According to PBEsol, α-AgGaO2 [R-3m] (-3% uniaxial strain along [0001]) has an energy relative to the unstrained cell of 14.03 meV/atom and a uniaxial stress, positive in tension of -12.43 GPa.